We ran the Boltzmann equation for a metal (on r2SCAN's electron-phonon coupling, with PBEsol's spin-orbit correction) on ScSbSe (P4/nmm, No. 129) and found that its mean free path of electrons at 300 K in r2SCAN, with any correction for spin-orbit coupling is 9.7 nm, its phonon-limited resistivity at 300 K in r2SCAN, with any correction for spin-orbit coupling is 17.35 μΩ cm, its resistivity at 300 K of a square wire 8 nm wide in r2SCAN, with any correction for spin-orbit coupling is 25.0 μΩ cm, its Drude lifetime of the electrons at 300 K in r2SCAN, with any correction for spin-orbit coupling is 11.4 fs, its ratio of the highest to the lowest resistivity by direction in r2SCAN, with any correction for spin-orbit coupling is 18.90 and its phonon-limited resistivity at 300 K along the best direction in r2SCAN, with any correction for spin-orbit coupling is 11.87 μΩ cm.

We ran the Boltzmann equation for a metal (on r2SCAN's electron-phonon coupling, with PBEsol's spin-orbit correction) on TiTaC2 (P4/mmm) and found that its mean free path of electrons at 300 K in r2SCAN, with any correction for spin-orbit coupling is 6.4 nm, its phonon-limited resistivity at 300 K is 15.41 μΩ cm, its resistivity at 300 K of a square wire 8 nm wide in r2SCAN, with any correction for spin-orbit coupling is 19.6 μΩ cm, its Drude lifetime of the electrons at 300 K in r2SCAN, with any correction for spin-orbit coupling is 7.9 fs, its ratio of the highest to the lowest resistivity by direction in r2SCAN, with any correction for spin-orbit coupling is 1.08 and its phonon-limited resistivity at 300 K along the best direction in r2SCAN, with any correction for spin-orbit coupling is 14.61 μΩ cm.

We ran the Boltzmann equation for a metal (on r2SCAN's electron-phonon coupling, with PBEsol's spin-orbit correction) on Ta₂ZrC₂ (Immm, No. 71) and found that its mean free path of electrons at 300 K in r2SCAN, with any correction for spin-orbit coupling is 8.8 nm, its phonon-limited resistivity at 300 K is 19.90 μΩ cm, its resistivity at 300 K of a square wire 8 nm wide in r2SCAN, with any correction for spin-orbit coupling is 21.8 μΩ cm, its Drude lifetime of the electrons at 300 K in r2SCAN, with any correction for spin-orbit coupling is 14.4 fs, its ratio of the highest to the lowest resistivity by direction in r2SCAN, with any correction for spin-orbit coupling is 3.49 and its phonon-limited resistivity at 300 K along the best direction in r2SCAN, with any correction for spin-orbit coupling is 12.88 μΩ cm.

When Zn₅Au₅Ca₂ (Pmmm, No. 47) is calculated with the Boltzmann equation for a metal (on r2SCAN's electron-phonon coupling, with PBEsol's spin-orbit correction), the mean free path of electrons at 300 K in r2SCAN, with any correction for spin-orbit coupling is 6.2 nm, the phonon-limited resistivity at 300 K in r2SCAN, with any correction for spin-orbit coupling is 22.03 μΩ cm, the resistivity at 300 K of a square wire 8 nm wide in r2SCAN, with any correction for spin-orbit coupling is 22.0 μΩ cm, the Drude lifetime of the electrons at 300 K in r2SCAN, with any correction for spin-orbit coupling is 6.3 fs, the ratio of the highest to the lowest resistivity by direction is 2.19 and the phonon-limited resistivity at 300 K along the best direction is 14.49 μΩ cm.

When AgBaNa (Cmcm, No. 63) is calculated with phonons alone in r2SCAN, at 300 K, the mean free path of electrons at 300 K in r2SCAN, with any correction for spin-orbit coupling is 6.6 nm and the phonon-limited resistivity at 300 K is 37.77 μΩ cm.

When Sc₄GeS₃ (I4/mmm, No. 139) is calculated with phonons alone in r2SCAN, at 300 K, the mean free path of electrons at 300 K in r2SCAN, with any correction for spin-orbit coupling is 7.3 nm and the phonon-limited resistivity at 300 K in r2SCAN, with any correction for spin-orbit coupling is 21.85 μΩ cm.

When Ga₂Ba₃Ge₂ (Immm, No. 71) is calculated with phonons alone in r2SCAN, at 300 K, the mean free path of electrons at 300 K in r2SCAN, with any correction for spin-orbit coupling is 4.6 nm and the phonon-limited resistivity at 300 K in r2SCAN, with any correction for spin-orbit coupling is 102.26 μΩ cm.

When AlZn₂Rh₃ (Cmmm, No. 65) is calculated with phonons alone in r2SCAN, at 300 K, the mean free path of electrons at 300 K in r2SCAN, with any correction for spin-orbit coupling is 24.3 nm and the phonon-limited resistivity at 300 K in r2SCAN, with any correction for spin-orbit coupling is 4.43 μΩ cm.

We ran the Boltzmann equation for a metal (on r2SCAN's electron-phonon coupling, with PBEsol's spin-orbit correction) on WRu7 (P-6m2) and found that its mean free path of electrons at 300 K in r2SCAN, with any correction for spin-orbit coupling is 6.9 nm, its phonon-limited resistivity at 300 K in r2SCAN, with any correction for spin-orbit coupling is 15.37 μΩ cm, its resistivity at 300 K of a square wire 8 nm wide in r2SCAN, with any correction for spin-orbit coupling is 21.1 μΩ cm, its Drude lifetime of the electrons at 300 K in r2SCAN, with any correction for spin-orbit coupling is 9.6 fs, its ratio of the highest to the lowest resistivity by direction is 1.19 and its phonon-limited resistivity at 300 K along the best direction is 13.73 μΩ cm.

When Pd3S8 (R-3) is calculated with phonons alone in r2SCAN, at 300 K, the mean free path of electrons at 300 K in r2SCAN, with any correction for spin-orbit coupling is 4.9 nm and the phonon-limited resistivity at 300 K is 42.71 μΩ cm.

We ran the Boltzmann equation for a metal (on r2SCAN's electron-phonon coupling, with PBEsol's spin-orbit correction) on TcReB₄ (Pmm2, No. 25) and found that its mean free path of electrons at 300 K in r2SCAN, with any correction for spin-orbit coupling is 6.3 nm, its phonon-limited resistivity at 300 K in r2SCAN, with any correction for spin-orbit coupling is 18.85 μΩ cm, its resistivity at 300 K of a square wire 8 nm wide in r2SCAN, with any correction for spin-orbit coupling is 27.3 μΩ cm, its Drude lifetime of the electrons at 300 K in r2SCAN, with any correction for spin-orbit coupling is 8.2 fs, its ratio of the highest to the lowest resistivity by direction in r2SCAN, with any correction for spin-orbit coupling is 1.38 and its phonon-limited resistivity at 300 K along the best direction in r2SCAN, with any correction for spin-orbit coupling is 16.75 μΩ cm.

When rock-salt scandium monoselenide (Fm-3m, No. 225) is calculated with phonons alone in r2SCAN, at 300 K, the mean free path of electrons at 300 K in r2SCAN, with any correction for spin-orbit coupling is 1.8 nm and the phonon-limited resistivity at 300 K in r2SCAN, with any correction for spin-orbit coupling is 55.80 μΩ cm.